HISS gives ZnSr$_{2}$Mg in Fm$\bar{3}$m an elastic constant C$_{44}$ of 17.94 GPa, a Poisson's ratio (Hill) of 0.225, an isotropic aggregate V$_{P}$ of 3.498 km s⁻¹, a shear sound speed (polycrystalline) of 2.084 km s⁻¹ and a Θ$_{D}$ (elastic) of 211.7 K.

SevenNet-l3i5 (machine-learned potential) gives Rh$_{3}$NbTi$_{2}$ in P4/mmm an elastic constant C$_{44}$ of 55.86 GPa, a Poisson's ratio (Hill) of 0.416, an isotropic aggregate V$_{P}$ of 5.385 km s⁻¹, a shear sound speed (polycrystalline) of 2.038 km s⁻¹ and a Θ$_{D}$ (elastic) of 276.8 K.

PET-MAD-S 1.6 (machine-learned potential) predicts that Pt$_{3}$Ta in P4/mmm has an elastic constant C$_{44}$ of 86.94 GPa, a Poisson's ratio (Hill) of 0.329, an isotropic aggregate V$_{P}$ of 4.120 km s⁻¹, a shear sound speed (polycrystalline) of 2.078 km s⁻¹ and a Θ$_{D}$ (elastic) of 276.6 K.

MACE-MPA-0 (machine-learned potential) predicts that Ir$_{2}$MoTa in I$\bar{4}$m2 has an elastic constant C$_{44}$ of 129.1 GPa, a Poisson's ratio (Hill) of 0.334, an isotropic aggregate V$_{P}$ of 4.868 km s⁻¹, a shear sound speed (polycrystalline) of 2.428 km s⁻¹ and a Θ$_{D}$ (elastic) of 324.7 K.

PET-OMat-S (machine-learned potential) predicts that Au$_{2}$Co$_{4}$MnMgN$_{2}$ in I4/mmm has an elastic constant C$_{44}$ of 61.29 GPa, a Poisson's ratio (Hill) of 0.297, an isotropic aggregate V$_{P}$ of 5.114 km s⁻¹, a shear sound speed (polycrystalline) of 2.747 km s⁻¹ and a Θ$_{D}$ (elastic) of 400.0 K.

PET-MAD-S 1.6 (machine-learned potential) gives Lu$_{2}$Ba$_{3}$O$_{6}$ in I4/mmm an elastic constant C$_{44}$ of 38.92 GPa, a Poisson's ratio (Hill) of 0.306, an isotropic aggregate V$_{P}$ of 4.459 km s⁻¹, a shear sound speed (polycrystalline) of 2.356 km s⁻¹ and a Θ$_{D}$ (elastic) of 299.8 K.

PET-OMAD-S (machine-learned potential) gives Al$_{5}$Cu$_{4}$Rh in P4/m (remark: doubtful: it relaxed to a cell whose proportions differ from the given one's by over 8%) an elastic constant C$_{44}$ of 77.85 GPa, a Poisson's ratio (Hill) of 0.362, an isotropic aggregate V$_{P}$ of 5.409 km s⁻¹, a shear sound speed (polycrystalline) of 2.518 km s⁻¹ and a Θ$_{D}$ (elastic) of 359.4 K.

PET-OMAD-S (machine-learned potential) predicts that Al$_{2}$S$_{2}$Te in I4$_{1}$md has an elastic constant C$_{44}$ of 22.69 GPa, a maximum zone-centre vibrational frequency of the computational cell of 473.7 1/cm, a Poisson's ratio (Hill) of 0.212, an isotropic aggregate V$_{P}$ of 4.203 km s⁻¹, a shear sound speed (polycrystalline) of 2.541 km s⁻¹ and a Θ$_{D}$ (elastic) of 286.3 K.

PET-MAD-S 1.6+D3(BJ) (machine-learned potential) gives Li$_{5}$PS in P4/mmm an elastic constant C$_{44}$ of 54.86 GPa, a Poisson's ratio (Hill) of 0.130, an isotropic aggregate V$_{P}$ of 7.673 km s⁻¹, a shear sound speed (polycrystalline) of 5.006 km s⁻¹ and a Θ$_{D}$ (elastic) of 683.0 K.

N12 gives Rb2Ag2SeTe in P-6m2 an elastic constant C$_{44}$ of 10.71 GPa, a Poisson's ratio (Hill) of 0.262, an isotropic aggregate V$_{P}$ of 2.940 km s⁻¹, a shear sound speed (polycrystalline) of 1.670 km s⁻¹ and a Θ$_{D}$ (elastic) of 173.8 K.

GGA-PBEsol gives IrMoNb$_{2}$ in Fm$\bar{3}$m an elastic constant C$_{44}$ of 100.8 GPa, a polarization-averaged intraband plasma energy of 5.452 eV, a bulk resistivity × MFP, directional mean of 8.047 10⁻¹⁶ Ω m², a Poisson's ratio (Hill) of 0.330, an isotropic aggregate V$_{P}$ of 5.622 km s⁻¹ and a shear sound speed (polycrystalline) of 2.835 km s⁻¹.

PET-OMat-S (machine-learned potential) gives MoTlLiF$_{6}$ in P312 an elastic constant C$_{44}$ of 10.61 GPa, a Poisson's ratio (Hill) of 0.361, an isotropic aggregate V$_{P}$ of 2.862 km s⁻¹, a shear sound speed (polycrystalline) of 1.334 km s⁻¹ and a Θ$_{D}$ (elastic) of 171.8 K.

GGA-PBEsol gives MgTa2Ti in P4/mmm an elastic constant C$_{44}$ of 44.43 GPa.

PET-OMat-S (machine-learned potential) predicts that YIn4P5 in I-4m2 has an elastic constant C$_{44}$ of 13.47 GPa, a Poisson's ratio (Hill) of 0.359, an isotropic aggregate V$_{P}$ of 4.342 km s⁻¹, a shear sound speed (polycrystalline) of 2.037 km s⁻¹ and a Θ$_{D}$ (elastic) of 226.4 K.

PET-MAD-S 1.6 (machine-learned potential) predicts that CaSrNCl in R3m has an elastic constant C$_{44}$ of 35.48 GPa, a Poisson's ratio (Hill) of 0.218, an isotropic aggregate V$_{P}$ of 5.512 km s⁻¹, a shear sound speed (polycrystalline) of 3.311 km s⁻¹ and a Θ$_{D}$ (elastic) of 394.9 K.

PET-OMat-S (machine-learned potential) predicts that IrLiCs$_{2}$Br$_{6}$ in P$\bar{3}$m1 has an elastic constant C$_{44}$ of 1.23 GPa and a Poisson's ratio (Hill) of 0.288.

MACE-MPA-0 (machine-learned potential) gives NiCaSi$_{2}$ in P6$_{3}$/mmc an elastic constant C$_{44}$ of 42.76 GPa, a Poisson's ratio (Hill) of 0.274, an isotropic aggregate V$_{P}$ of 6.536 km s⁻¹, a shear sound speed (polycrystalline) of 3.648 km s⁻¹ and a Θ$_{D}$ (elastic) of 466.6 K.

PET-MAD-S 1.6 (machine-learned potential) gives Sc4Zn3Al in R-3m an elastic constant C$_{44}$ of 38.87 GPa, a Poisson's ratio (Hill) of 0.246, an isotropic aggregate V$_{P}$ of 5.419 km s⁻¹, a shear sound speed (polycrystalline) of 3.147 km s⁻¹ and a Θ$_{D}$ (elastic) of 391.2 K.

PET-OMAD-S (machine-learned potential) predicts that AlCuAu$_{2}$ in P4/mmm has an elastic constant C$_{44}$ of 60.95 GPa, a Poisson's ratio (Hill) of 0.408, an isotropic aggregate V$_{P}$ of 3.634 km s⁻¹, a shear sound speed (polycrystalline) of 1.433 km s⁻¹ and a Θ$_{D}$ (elastic) of 196.4 K.

LDA gives CoCaAgH$_{6}$ in F$\bar{4}$3m an elastic constant C$_{44}$ of 43.62 GPa, a Poisson's ratio (Hill) of 0.274, an isotropic aggregate V$_{P}$ of 5.190 km s⁻¹, a shear sound speed (polycrystalline) of 2.897 km s⁻¹ and a Θ$_{D}$ (elastic) of 480.5 K.

PET-OMat-S (machine-learned potential) predicts that Co$_{4}$Mn$_{3}$Si in I4/mmm has an elastic constant C$_{44}$ of 138.8 GPa, a Poisson's ratio (Hill) of 0.293, an isotropic aggregate V$_{P}$ of 6.658 km s⁻¹, a shear sound speed (polycrystalline) of 3.600 km s⁻¹ and a Θ$_{D}$ (elastic) of 532.2 K.

SevenNet-l3i5 (machine-learned potential) predicts that AlGa$_{3}$Zn$_{2}$O$_{8}$ in R$\bar{3}$m has an elastic constant C$_{44}$ of 66.72 GPa, a Poisson's ratio (Hill) of 0.308, an isotropic aggregate V$_{P}$ of 7.020 km s⁻¹, a shear sound speed (polycrystalline) of 3.695 km s⁻¹ and a Θ$_{D}$ (elastic) of 561.1 K.

MACE-MPA-0 (machine-learned potential) gives Zr$_{2}$TiBa$_{3}$O$_{9}$ in P$\bar{3}$m1 an elastic constant C$_{44}$ of 88.55 GPa, a Poisson's ratio (Hill) of 0.261, an isotropic aggregate V$_{P}$ of 6.717 km s⁻¹, a shear sound speed (polycrystalline) of 3.822 km s⁻¹ and a Θ$_{D}$ (elastic) of 517.4 K.

Stillinger-Weber (force field) predicts that Zn$_{3}$S$_{2}$Te in I$\bar{4}$m2 has an elastic constant C$_{44}$ of 26.60 GPa, a Poisson's ratio (Hill) of 0.354, an isotropic aggregate V$_{P}$ of 5.228 km s⁻¹, a shear sound speed (polycrystalline) of 2.483 km s⁻¹ and a Θ$_{D}$ (elastic) of 293.3 K.

PET-OMat-S (machine-learned potential) gives Ru$_{2}$SrGeAs in I4mm an elastic constant C$_{44}$ of 49.71 GPa, a Poisson's ratio (Hill) of 0.209, an isotropic aggregate V$_{P}$ of 4.492 km s⁻¹, a shear sound speed (polycrystalline) of 2.726 km s⁻¹ and a Θ$_{D}$ (elastic) of 332.0 K.

MACE-MPA-0 (machine-learned potential) predicts that WAs$_{2}$ in P$\bar{6}$m2 has an elastic constant C$_{44}$ of 15.39 GPa, a Poisson's ratio (Hill) of 0.362, an isotropic aggregate V$_{P}$ of 4.143 km s⁻¹, a shear sound speed (polycrystalline) of 1.929 km s⁻¹ and a Θ$_{D}$ (elastic) of 242.9 K.

MACE-MPA-0 (machine-learned potential) predicts that Zr3NbZn2 in P4/mmm has an elastic constant C$_{44}$ of 52.89 GPa, a Poisson's ratio (Hill) of 0.331, an isotropic aggregate V$_{P}$ of 4.634 km s⁻¹, a shear sound speed (polycrystalline) of 2.328 km s⁻¹ and a Θ$_{D}$ (elastic) of 289.0 K.

GGA-PBEsol predicts that Ge$_{4}$SSe$_{3}$ in R$\bar{3}$m has an elastic constant C$_{44}$ of 72.12 GPa, a Poisson's ratio (Hill) of 0.201, an isotropic aggregate V$_{P}$ of 4.919 km s⁻¹, a shear sound speed (polycrystalline) of 3.008 km s⁻¹ and a Θ$_{D}$ (elastic) of 359.2 K.

GGA-PBEsol predicts that Ni2AuPb in Fm-3m has an elastic constant C$_{44}$ of 60.77 GPa and a Poisson's ratio (Hill) of 0.401.

GGA-PBEsol predicts that BiCoTi in F$\bar{4}$3m has an elastic constant C$_{44}$ of 48.41 GPa, a Poisson's ratio (Hill) of 0.310, an isotropic aggregate V$_{P}$ of 4.675 km s⁻¹, a shear sound speed (polycrystalline) of 2.451 km s⁻¹ and a Θ$_{D}$ (elastic) of 314.1 K.

PET-MAD-S 1.6+D3(BJ) (machine-learned potential) predicts that SnHfS$_{2}$Se$_{2}$ in P$\bar{3}$m1 has an elastic constant C$_{44}$ of 12.35 GPa and a Poisson's ratio (Hill) of 0.244.

SevenNet-0 (machine-learned potential) gives TaMoPt6 in P-6m2 an elastic constant C$_{44}$ of 46.01 GPa, a Poisson's ratio (Hill) of 0.410, an isotropic aggregate V$_{P}$ of 3.982 km s⁻¹, a shear sound speed (polycrystalline) of 1.552 km s⁻¹ and a Θ$_{D}$ (elastic) of 208.6 K.